First-principles data

Formula & Space group & Case & Theory & Result \\
\hline
Al$_{2}$SeS & - & two-dimensional (2D) nanosheet & HSE06@PBE & theoretical direct band gap 3.493 eV \\
SbTaCl$_{8}$ & Cmmm & at 0.5 GPa & optB88-vdW & electron effective mass m* 0.56 m_e \\